r2SCAN+rVV10 predicts that a neutral N atom on Si's site in H-terminated Si(001)-(2×1) (A_cell = 2.36 nm²) has a mean length of the N atom's bonds to the host (in the ninth atomic layer) of 1.85 Å and a mean length of the N atom's bonds to the host (in the top atomic layer, without that site's H) of 1.81 Å.